Calculated properties

crystal; symmetry; theory; result
Fe-1212 (Cu2FeO7Sr2Y); Ima2; r2SCAN+U; "distance between the nearest iron and oxygen atoms 1.87 Å; distance between the nearest copper and oxygen atoms 1.93 Å; distance between the nearest yttrium and oxygen atoms 2.35 Å; distance between the nearest strontium and oxygen atoms 2.47 Å"
BaMgMo2O8; P-3m1; DFT (r2SCAN); "∂E_g/∂p 10.6 meV/GPa; computed bandgap volume deformation potential α_V -0.63 eV; computed V(∂E_g^dir/∂V) -0.64 eV; bulk modulus (K) 59.5 GPa"
Al3Ir2Y3; Pnma; DFT (r2SCAN); atomic volume 21.1 Å3/atom
Ba5N5Nb; Pbcm; DFT (r2SCAN); "principal EFG component V_zz at the Nb site -5.81 ×10²¹ V/m²; asymmetry parameter of the electric field gradient at Nb 0.74; Nb quadrupolar coupling constant C_Q (absolute value) 44.9 MHz; highest Nb NQR frequency 7.15 MHz"
Ag2GeK2S4; Fddd; DFT (r2SCAN); incompressibility 25 GPa
Ir3LaSi2; Imma; DFT (r2SCAN); "average Bader charge of La 1.66 e; average Bader charge of Ir -1.24 e; average Bader charge of Si 1.03 e"
Cu3GaSr4; Pmm2; DFT (r2SCAN); "d_NN(Cu–Cu) 2.49 Å; distance between the nearest copper and gallium atoms 2.49 Å; distance between the nearest strontium and copper atoms 3.12 Å; distance between the nearest strontium and gallium atoms 3.20 Å"
CuAuF4; P-1; DFT (r2SCAN); "electron mass 7° off the [01−1] direction 2.0 m_0; electron mass 9° off the [1−1−1] direction 4.0 m_0; electron mass 22° off the [110] direction 43 m_0"
ordered AgIn0.5Ga0.5; R3m; DFT (r2SCAN); "unscreened Drude plasma frequency ħω_p 8.32 eV; minimum Drude plasma frequency over polarization directions 7.48 eV; energy of the lowest plasmon mode 10.25 eV; LSPR quality factor −ε′/ε″ (λ = 633 nm) 1.4; solar absorptivity of the opaque material 17 %; daylight transmittance of a 10 nm film 20 %"
CaNi4Si6; I-42m; DFT (r2SCAN); formation energy -0.36 eV per atom
HgO14P4V2; P-1; r2SCAN+U; electron band mass 1.90 m_0
AgGa5La6; Immm; DFT (r2SCAN); D(E_F) 0.86 per eV per atom